Computed values

According to PBE+D3(BJ), MoW3S8 [Imm2] (remark: doubtful) has an average electron effective mass of 0.55 m0.
According to vdW-DF-cx, Pb4Sb2S5Te2 [R-3m] (uniaxial [1-100] strain of -1.6%) (remark: doubtful: the gap is so narrow that the bands may be inverted) has an average electron effective mass of 0.10 m0.
At the RPBE level, Hf2Sr3O7 [I4/mmm] (in the Sr3Ti2O7 lattice) shows an average electron effective mass of 0.45 m0.
At the mBJ level, Sn3GeO8 [Pmmm] (shear strain of +2.25% between the [001] and [010] directions) shows an average electron effective mass of 0.24 m0.
According to RPBE, AgHF2 [R-3m] has an average electron effective mass of 0.61 m0.
According to r2SCAN, BAl6PAs6 [Imm2] has an average electron effective mass of 0.28 m0.
According to PBE, Mo3WS5Se3 [Cm] (remark: doubtful) has an average electron effective mass of 0.56 m0.
According to mBJ, SnPbSi2O8 [Imm2] has an average electron effective mass of 0.30 m0.
At the PBEsol level, Ga7Te10 [R32] (under an applied pressure of 2 GPa) shows an average electron effective mass of 0.33 m0.
At the r2SCAN level, Sc5InN6 [Cm] shows an average electron effective mass of 0.56 m0.
At the GFN1-xTB (tight binding) level, Ti3SiO8 [P2/m] (-2.4% biaxial strain in the (001) plane) shows an average electron effective mass of 1.46 m0.
According to r2SCAN+rVV10, W4S7Se [Cm] (remark: doubtful) has an average electron effective mass of 0.48 m0.
At the PBEsol level, a sheet of Mo2S3Se shows an average electron effective mass of 0.52 m0.
At the WC level, HfSi2O6 [C222] (-0.8% (100) biaxial strain) shows an average electron effective mass of 0.56 m0.
According to GFN1-xTB (tight binding), β-Si3N4 [P63/m] has an average electron effective mass of 1.25 m0. Experiment gives Si3N4 (amorphous) an electron mass of 0.5 m_e (film, approximate value).
At the rev-vdW-DF2 level, PbO [Cmc21] (in the SnO lattice) shows an average electron effective mass of 0.28 m0.
According to r2SCAN, B4N3P [Amm2] (remark: doubtful) has an average electron effective mass of 0.72 m0.
At the PBE+D3(BJ) level, WMoSe3Te [P3m1] (-1.6% uniaxial strain along [0001]) shows an average electron effective mass of 0.48 m0.
According to LDA, zinc-blende CuCl has an average electron effective mass of 0.17 m0. Measurements on it find an electron mass of 0.4 m_e (cubic (Td), single crystal).
At the PBE+D3(BJ) level, AlGaN2 [P3m1] (-2% (0001) biaxial strain) shows an average electron effective mass of 0.25 m0.
According to PBE+D3(BJ), Cd3SSe2 [R3] (+2% (0001) biaxial strain) has an average electron effective mass of 0.08 m0.
According to PBE, Cd2V2O7 [Fd-3m] (on the lattice of Cd2Ta2O7) has an average electron effective mass of 0.76 m0.
According to PBE, TiNiSi [F-43m] has an average electron effective mass of 0.92 m0.
According to revPBE, GaScYN3 [Imm2] has an average electron effective mass of 0.37 m0.